Simulation summary

Compound; Symmetry; Theory; Formation energy [eV/atom]
orthorhombic Ru7Al; #42; MACE-MPA-0 (machine-learned potential); -0.1
triclinic Ag4Zn2SnGeS8; #1; DFT-HSE06; -0.5
ZrTe2S6; C2/m; vdW-DF2; -0.6
Mo2Pb3Sb; Fmm2; SOGGA11; 0.2
orthorhombic ordered In0.5Ga0.5Te; #31; PET-OMAD-S (machine-learned potential); -0.2
orthorhombic In3Al2P3As2; #44; N12; -0.3
LaAlSe2; Pmn21; DFT-HSE06; -1.5
tetragonal CuZr2Sb3; #115; DFT-r2SCAN; -0.5
trigonal CsNaAg2Te2; #164; DFT-HSE06; -0.7
tetragonal Ti8CuRuRh2; #139; DFT-HSE06; -0.6
rhombohedral YAuO2; #166; LAK; -2.6
monoclinic In3GaAsSb3; #6; MACE-MPA-0 (machine-learned potential); -0.1
trigonal Ag3HF2; #164; DFT-PBEsol; -0.6
tetragonal AgLiHgSiTe4; #82; DFT-PBEsol; -0.2
tetragonal ordered Ta1.5Nb0.5Mo; #123; WC; -0.1
trigonal In2AlAs3; #164; DFT (LDA); -0.1